Simulation summary

half-Heusler PbAuY(110) (4.8 Å film) was studied in PBE, where its E_vac − E_VBM equals 3.57 eV.

The (10-10) surface of Pt2Al3 (space group P-3m1) (3.6 Å film) was studied in PBE, where its E_vac − E_F equals 4.55 eV.

Within LDA, orthorhombic W3Ta2Ge2Si8 (space group Fmm2) is found to have a N(E) within ~0.4 eV of E_F of 0.258 states/eV per atom.

tetragonal TlRbO(100) (space group P4/nmm) (7.6 Å film) was studied in SevenNet-l3i5+D3(BJ) (machine-learned potential), where its γ_surf equals 0.22 J/m2.

Within r²SCAN+D4, a two-dimensional (2D) nanosheet of 4H-CdI2 (space group P6_3mc) (1 layer) is found to have an E_vac − E_CBM of 3.74 eV.

rhombohedral CrTiC2 (space group R-3m) was studied in PBE, where its N(E) within ~0.2 eV of E_F equals 0.470 states/eV per atom and its average band velocity magnitude at E_F equals 2.930 10⁵ m/s.

Within PBEsol, triclinic AsP3Nb4O16 (space group P1) is found to have an E_form of -2.19 eV/atom.

Within MACE-MPA-0 (machine-learned potential), tetragonal AlZn2Ni3 (space group P4/mmm) is found to have an E_form of -0.39 eV/atom.

2H-GaP(10-10) (6.6 Å film) was studied in PBE, where its E_vac − E_VBM equals 5.28 eV. In the lab, GaP (F-43m) shows an ionisation energy of 5.86 eV.

rock-salt PbS was studied in WC, where its computed bandgap equals 0.25 eV. In experiments on PbS (Fm-3m), the band gap is 0.42 eV (300 K).

A (110) film of KCl (about 8 Å thick, with Rb for the outermost K) was studied in PBEsol, where its computed bandgap equals 4.14 eV.

Within PBE+D3(BJ), a neutral sulfur-on-tin antisite defect in trigonal SnGeSSe3 (space group P3m1) (24-atom cell, from the pure elements) is found to have a formation energy E_f of 2.22 eV.

rhombohedral Co2NbScSb2 (space group R3m) was studied in LDA, where its a-axis lattice constant equals 4.165 angstrom, its cell parameter along the c axis equals 20.36 angstrom, its crystal density equals 8.130 g/cm^3, its mean NN distance equals 2.497 angstrom and its shortest interatomic distance equals 2.416 angstrom.

trigonal Ag2F(10-10) (space group P-3m1) (5.0 Å film) was studied in MS2, where its N(E) within ~0.2 eV of E_F equals 0.173 states/eV per atom.

Within HSE06@PBE, a neutral Y-on-In antisite in Y2InN3 (space group P-3m1) (24-atom cell) is found to have a computed widest gap in the density of states around E_F of 2.143 eV and a computed gap between the highest occupied and lowest unoccupied levels of 2.143 eV.

Carbon substituting for nitrogen in hexagonal YN (space group P6_3/mmc) (1 in 24) was studied in r²SCAN+rVV10, where its net magnetic moment of the simulation cell (spin only) equals 1 μ_B and its highest spin moment of any atom equals 0.541 μ_B.

orthorhombic ordered WGe0.5Si1.5(010) (space group Amm2) (9.2 Å film) was studied in PBE, where its γ_surf equals 2.05 J/m2.

Within PBEsol, orthorhombic CoMgF4(010) (space group Cmmm) (9.9 Å film) is found to have an E_vac − E_F of 5.17 eV.

A neutral silicon-on-gold antisite defect in tetragonal Au2LaSi2 (space group I4/mmm) (25-atom cell, from the pure elements) was studied in PET-OMat-S (machine-learned potential), where its formation energy E_f equals 1.33 eV.

Fluorine substituting for carbon (next to 2 Hf and 4 Ti) in tetragonal ordered Hf0.5Ti0.5C (space group P4/mmm) (1 in 16) was studied in PBEsol, where its a-axis lattice constant equals 3.179 angstrom, its cell parameter along the c axis equals 4.455 angstrom, its mean distance between the dopant and its 6 nearest neighbours equals 2.379 angstrom and its lattice volume change on a per-atom basis equals 0.885 %.

orthorhombic ordered NiGe0.5Si0.5(010) (space group Pmc2_1) (5.7 Å film) was studied in PBE, where its γ_surf equals 1.86 J/m2.

Within WC, Sr2ZrRuO6 (space group I4/m) is found to have a net spin moment of 0.20 μ_B/atom.

Within HSE06@PBE, a two-dimensional (2D) nanosheet of monoclinic ordered SnS1.5Se0.5 (space group Pm) (2 layers) is found to have a computed bandgap of 1.68 eV.

A neutral arsenic-on-antimony antisite defect in tetragonal Ca2Rb2AsSb (space group P4mm) (under +1.5% of biaxial strain in the (001) plane, 24-atom cell) was studied in HSE06@PBE, where its computed widest gap in the density of states around E_F equals 1.921 eV and its computed gap between the highest occupied and lowest unoccupied levels equals 1.921 eV.